r2SCAN+SOC predicts that rhombohedral tin sulfide SnS2 (space group R-3m) has a σaa/τ at zero doping and T = 900 K of 0.00098 ×10¹⁸ per Ω m s and an intrinsic σ/τ along c at 900 K of 0.00038 ×10¹⁸ per Ω m s.
r²SCAN predicts that monoclinic P2S6Sn2 (space group P21/c) has a root-mean-square displacement of Sn along one axis at 0 K of 0.052 Å, a root-mean-square displacement of P along one axis at 0 K of 0.049 Å and a root-mean-square displacement of S along one axis at 0 K of 0.060 Å.
r²SCAN predicts that tetragonal strontium calcium zinc fluoride SrCaZn2F8 (space group I-4) has a single-crystal elastic constant C11 of 115 GPa, a single-crystal elastic constant C12 of 62.2 GPa, a single-crystal elastic constant C13 of 48.1 GPa, a single-crystal elastic constant C33 of 106 GPa, a single-crystal elastic constant C44 of 22.7 GPa and a single-crystal elastic constant C66 of 15.6 GPa.
r²SCAN gives monoclinic lithium tantalum oxide Li5TaO5 (space group C2/c) (remark: without LO-TO splitting) a highest optical phonon frequency at Γ of 832 cm⁻¹.